First-principles data

r2SCAN+rVV10 run on Li3SbS4 [I-42m] finished: ΔEf = -0.89 eV atom⁻¹
DFT-r2SCAN run on AlGaPr [P-6m2] finished: density = 5.57 g/cm^3, decomposition energy ΔEd (compound minus competing phases) = -7 meV/atom, DOS at EF = 0.44 per eV per atom